NaTbSe2 (R-3m): calculated and measured properties

Lattice constant a: calculated: GGA-PBEsol 4.112 Å | experiment: 4.142 Å (NaFeO2 type)
Lattice constant c: calculated: GGA-PBEsol 20.63 Å | experiment: 20.8 Å (α-NaFeO2 type, hexagonal axes)